Simulation summary

Crystal  Symmetry  Case  Method  Relaxation volume (charge +1, Fermi level at the valence band top) [Å³]  Relaxation volume (charge +1, Fermi level at the conduction band bottom) [Å³]  Slope of the formation energy with tensile biaxial strain in the (001) plane (charge +1, Fermi level at the valence band top) [meV/%]  Slope of the formation energy with tensile strain under uniaxial stress along [110] (charge +1, Fermi level at the valence band top) [meV/%]
zinc-blende InP  F-43m  Tc on In's site, in its lowest form at each charge  DD-r²SCAN  -12.2  1.9  49  24